Computed values

Calculations on Li<sub>2</sub>O in #224 with LDA yield an electron effective mass m* of 0.56 mₑ.
Calculations on CuBiSeO in #129 with revPBE+D3(BJ) yield a computed min. direct gap of 0.342 eV.
With r2SCAN, we obtain for Nb<sub>7</sub>TiN<sub>8</sub> in #65 a mean atomic volume of 10.6 Å³ per atom.
With SevenNet-l3i5 (machine-learned potential), we obtain for Al<sub>3</sub>GaZn<sub>6</sub>O<sub>12</sub> in #8 (remark: without LO-TO splitting) a top zone-centre optical mode of 735 cm-1.
Calculations on Mn<sub>2</sub>ScYO<sub>6</sub> in #164 with r2SCAN (remark: doubtful: it includes the strain energy of another functional's geometry) yield a ΔE<sub>f</sub> of -3.00 eV atom⁻¹.
With PBE, we obtain for VTiO<sub>4</sub> in #119 an electronic density of states near the Fermi level (within about 0.2 eV) of 0.546 states/eV per atom, a spin polarization near the Fermi level of 95.31 % and a maximum local spin moment of 0.793 Bohr magnetons.
With SevenNet-0 (machine-learned potential), we obtain for WTaTe<sub>8</sub> in #89 (uniaxially strained by -0.5% along [001]) (remark: doubtful: it relaxed to a cell whose proportions differ from the given one's by over 8%) a strain energy of 0.048 meV/atom and a σ<sub>uniaxial</sub> (tensile > 0) of -0.088 GPa.
With PBEsol, we obtain for Al<sub>3</sub>PAs<sub>2</sub> in #156 (using the Ga<sub>3</sub>PAs<sub>2</sub> cell parameters) an electron effective mass m* of 0.31 mₑ.